With PET-OMAD-S (machine-learned potential), we obtain for orthorhombic Al3GaP2As2 (Pmm2) a G_H of 39.22 GPa, an E_VRH of 99.97 GPa, a ν_VRH of 0.275, a Vickers hardness H_V from an empirical formula of 5.922 GPa, a polycrystalline P-wave velocity of 6.014 km s⁻¹ and a polycrystalline transverse sound velocity of 3.353 km s⁻¹. Calculations on Mg3Pt2Au (P4/mmm) with PET-OMat-S (machine-learned potential) yield a G_H of 43.25 GPa, an E_VRH of 114.4 GPa, a second-order elastic constant C11 of 154.4 GPa, a second-order elastic constant C12 of 75.01 GPa, a second-order elastic constant C13 of 95.44 GPa and a second-order elastic constant C33 of 129.3 GPa. With PET-OMAD-S (machine-learned potential), we obtain for HfTaNb2C2 (P3m1) a G_H of 71.82 GPa, an E_VRH of 190.4 GPa, a second-order elastic constant C11 of 345.1 GPa, a second-order elastic constant C12 of 94.83 GPa, a second-order elastic constant C13 of 106.5 GPa and a second-order elastic constant C33 of 329.9 GPa. With GGA-PBEsol, we obtain for trigonal InGaBP3 (P3m1) a G_H of 45.74 GPa, an E_VRH of 116.9 GPa, a second-order elastic constant C11 of 135.2 GPa, a second-order elastic constant C12 of 58.72 GPa and a second-order elastic constant C13 of 48.61 GPa. Calculations on hexagonal K2Ag2SeTe (P-6m2) with GGA-PBEsol yield a G_H of 15.82 GPa, an E_VRH of 40.21 GPa, a second-order elastic constant C11 of 81.61 GPa, a second-order elastic constant C12 of 42.57 GPa, a second-order elastic constant C13 of 12.14 GPa and a second-order elastic constant C33 of 25.35 GPa. With GFN1-xTB (tight binding), we obtain for monoclinic Ga2AlP2As (Cm) a G_H of 34.33 GPa, an E_VRH of 87.42 GPa, a ν_VRH of 0.273, a Vickers hardness H_V from an empirical formula of 5.184 GPa, a polycrystalline P-wave velocity of 5.417 km s⁻¹ and a polycrystalline transverse sound velocity of 3.026 km s⁻¹. Calculations on Mg2Cd2ZnTe5 (R3m) with PET-OMAD-S (machine-learned potential) yield a G_H of 13.05 GPa, an E_VRH of 35.22 GPa, a second-order elastic constant C11 of 59.82 GPa, a second-order elastic constant C12 of 30.29 GPa, a second-order elastic constant C13 of 26.15 GPa and a second-order elastic constant C33 of 66.62 GPa. Calculations on monoclinic Ag2TiCrS4 (P2/m) with MACE-MPA-0 (machine-learned potential) yield a G_H of 18.56 GPa, an E_VRH of 49.36 GPa, a ν_VRH of 0.330, a polycrystalline P-wave velocity of 3.952 km s⁻¹, a polycrystalline transverse sound velocity of 1.990 km s⁻¹ and a Debye temperature derived from elastic moduli of 246.2 K. With GGA-PBEsol, we obtain for rhombohedral Al7N2P4As (R3m) a G_H of 41.84 GPa, an E_VRH of 109.5 GPa, a second-order elastic constant C11 of 144.8 GPa, a second-order elastic constant C12 of 69.15 GPa, a second-order elastic constant C13 of 56.71 GPa and a second-order elastic constant C33 of 213.7 GPa. Calculations on orthorhombic Be3SO2 (Cmc2_1) with rVV10 yield a G_H of 102.8 GPa, an E_VRH of 252.3 GPa, a highest Γ-point phonon frequency of the simulation cell of 734.5 1/cm, an enthalpy of mixing ΔH_mix from the P63mc end members BeO and BeS of 200.5 meV atom⁻¹, a ν_VRH of 0.227 and a polycrystalline P-wave velocity of 10.32 km s⁻¹. Calculations on trigonal TiAs2O6Br2 (P-3) with HSE06+D3(BJ) yield a G_H of 32.75 GPa, an E_VRH of 82.35 GPa, a second-order elastic constant C11 of 127.5 GPa, a second-order elastic constant C12 of 31.11 GPa, a second-order elastic constant C13 of 43.84 GPa and a second-order elastic constant C33 of 54.91 GPa. With PET-OMAD-S (machine-learned potential), we obtain for tetragonal SrMg2InAl (I4mm) a G_H of 14.66 GPa, an E_VRH of 38.91 GPa, a second-order elastic constant C11 of 41.99 GPa, a second-order elastic constant C12 of 37.67 GPa, a second-order elastic constant C13 of 28.20 GPa and a second-order elastic constant C33 of 68.82 GPa. Calculations on monoclinic Be2Si2PAs3 (C2) with PET-OMat-S (machine-learned potential) yield a G_H of 58.31 GPa, an E_VRH of 140.6 GPa, a ν_VRH of 0.206, a polycrystalline P-wave velocity of 6.554 km s⁻¹, a polycrystalline transverse sound velocity of 3.990 km s⁻¹ and a Debye temperature derived from elastic moduli of 494.4 K. Calculations on trigonal MoCo2Au2 (P-3m1) with SevenNet-l3i5 (machine-learned potential) yield a G_H of 43.14 GPa, an E_VRH of 120.5 GPa, a second-order elastic constant C11 of 285.0 GPa, a second-order elastic constant C12 of 190.3 GPa, a second-order elastic constant C13 of 138.7 GPa and a second-order elastic constant C33 of 248.6 GPa. With r²SCAN, we obtain for BaSb (P-6m2) a G_H of 15.54 GPa, an E_VRH of 39.56 GPa, a second-order elastic constant C11 of 53.12 GPa, a second-order elastic constant C12 of 29.06 GPa and a second-order elastic constant C13 of 11.96 GPa. Calculations on trigonal LaPtBiO6 (P312) with GGA-PBEsol yield a G_H of 47.72 GPa, an E_VRH of 127.8 GPa, a second-order elastic constant C11 of 224.0 GPa, a second-order elastic constant C12 of 123.6 GPa and a second-order elastic constant C13 of 101.8 GPa. With PET-MAD-S 1.6 (machine-learned potential), we obtain for BaPbWO6 (P312) a G_H of 28.34 GPa, an E_VRH of 76.24 GPa, a second-order elastic constant C11 of 176.4 GPa, a second-order elastic constant C12 of 107.5 GPa, a second-order elastic constant C13 of 48.33 GPa and a second-order elastic constant C33 of 77.49 GPa. With PET-OMAD-S (machine-learned potential), we obtain for CuHgInTe3 (Cm) a G_H of 15.51 GPa, an E_VRH of 41.74 GPa, a ν_VRH of 0.346, a polycrystalline P-wave velocity of 3.125 km s⁻¹, a polycrystalline transverse sound velocity of 1.517 km s⁻¹ and a Debye temperature derived from elastic moduli of 161.1 K. Calculations on PbCdSnSe3 (P3m1) with GGA-PBEsol yield a G_H of 23.97 GPa, an E_VRH of 63.44 GPa, a second-order elastic constant C11 of 91.13 GPa, a second-order elastic constant C12 of 43.35 GPa, a second-order elastic constant C13 of 47.33 GPa and a second-order elastic constant C33 of 80.88 GPa. With GGA-PBEsol, we obtain for monoclinic Ge3TiO8 (P2/m) a G_H of 127.0 GPa, an E_VRH of 321.3 GPa, a ν_VRH of 0.265, a polycrystalline P-wave velocity of 8.399 km s⁻¹ and a polycrystalline transverse sound velocity of 4.748 km s⁻¹. With PET-MAD-S 1.6 (machine-learned potential), we obtain for Ti3WAl2 (P-3m1) a G_H of 62.81 GPa, an E_VRH of 163.7 GPa, a second-order elastic constant C11 of 241.6 GPa, a second-order elastic constant C12 of 88.20 GPa, a second-order elastic constant C13 of 89.65 GPa and a second-order elastic constant C33 of 230.7 GPa. Calculations on monoclinic Cu2CrAlO4 (C2/m) with GGA-PBEsol yield a G_H of 68.53 GPa, an E_VRH of 181.8 GPa, a highest Γ-point phonon frequency of the simulation cell of 771.0 1/cm, a largest local spin magnetic moment μ_spin of 2.373 μB, a ν_VRH of 0.326 and a polycrystalline P-wave velocity of 6.948 km s⁻¹. Calculations on rhombohedral AlGeP (R3m) with SevenNet-0 (machine-learned potential) yield a G_H of 26.96 GPa, an E_VRH of 72.28 GPa, a second-order elastic constant C11 of 111.0 GPa, a second-order elastic constant C12 of 57.77 GPa, a second-order elastic constant C13 of 52.27 GPa and a second-order elastic constant C33 of 133.8 GPa. With MACE-MPA-0 (machine-learned potential), we obtain for tetragonal Ba4Mn4Sn3Ge (I4mm) (remark: not the ground state) a G_H of 19.74 GPa, an E_VRH of 49.21 GPa, a second-order elastic constant C11 of 64.69 GPa, a second-order elastic constant C12 of 16.53 GPa, a second-order elastic constant C13 of 19.78 GPa and a second-order elastic constant C33 of 50.85 GPa.